With DFT (PBEsol), we obtain for the Zr3TaSi2 (110) surface (space group Fmm2, No. 42) (11.3-Å-thick slab) an E_vac − E_F of 3.55 eV. Calculations on Ba3As2Bi (space group P-62m) with DFT (PBEsol) yield a ΔE_f of -0.97 eV atom⁻¹. Calculations on Sb2SSe2 (space group R-3m, No. 166) with rev-vdW-DF2 yield a Voigt–Reuss–Hill shear modulus of 24.28 GPa, an aggregate Young's modulus Y (VRH) of 60.20 GPa, an elastic tensor component C11 of 93.84 GPa, an elastic tensor component C12 of 25.20 GPa, an elastic tensor component C13 of 22.91 GPa and an elastic tensor component C33 of 42.55 GPa. With r2SCAN meta-GGA, we obtain for VMoMnFeAl (space group R3m, No. 160) a near-Fermi-level density of states (DOS, window half-width ≈ 0.4 eV) of 0.553 states/eV per atom. Calculations on a 2D sheet of Li2HfCl6 (space group R-3, No. 148) (1L) with r2SCAN+D3(BJ)-ATM yield a theoretical energy band gap of 4.77 eV. With r2SCAN meta-GGA, we obtain for the Ti2CuAl3 (10-10) surface (space group P63/mmc, No. 194) (4.4-Å-thick slab) a mean NN distance of 2.574 angstrom, a slab thickness between the outermost nuclei of 3.162 angstrom and a minimum interatomic distance of 2.516 angstrom. With rSCAN, we obtain for ordered Ge0.4Si0.6 (space group C2/c, No. 15) a theoretical energy band gap of 0.74 eV. With HSE06 hybrid DFT, we obtain for the point defect V_Cs⁰ in Cs2GeAs2 (space group Ibam, No. 72) (supercell size: 30 atoms, reference: pure elements) (remark: doubtful: it includes the strain energy of another functional's geometry) a defect formation enthalpy ΔH_f of 2.07 eV. Calculations on the Cs2NiBr5 (100) surface (space group I4mm, No. 107) (7.5-Å-thick slab) with PET-OMat-S (machine-learned potential) yield a surface energy of 0.08 J m⁻². With DFT (PBEsol), we obtain for the point defect V_Ge⁰ in Mn5B2Ge (space group Fmmm, No. 69) (supercell size: 32 atoms, reference: pure elements) a defect formation enthalpy ΔH_f of 2.76 eV. Calculations on La3Sc3As2S (space group Cm, No. 8) with DFT (PBEsol) yield a mean atomic volume of 24.6 Å³ per atom. Calculations on Ti3B3N (space group Cmcm) with DFT-LDA yield a near-Fermi-level density of states (DOS, window half-width ≈ 0.4 eV) of 0.325 states/eV per atom. With SevenNet-l3i5 (machine-learned potential), we obtain for MnW3B8 (space group Pm, No. 6) a transverse wave speed c_T in a polycrystalline solid of 3.471 km/s and a θ_D^el of 555.9 K. With DFT (PBEsol), we obtain for the (001) surface of MgH2OCl2 (space group Pnma) (16.9 Å film) an ionization potential of 5.83 eV. Calculations on the Sr2CaGa2Ge2 (010) surface (space group Immm, No. 71) (11.6-Å-thick slab) with PET-OMat-S (machine-learned potential) yield a surface energy of 0.66 J m⁻². With r2SCAN meta-GGA, we obtain for the (100) surface of Ba4Bi2O (space group I4mm) (5.2 Å film) a surface energy of 0.44 J m⁻².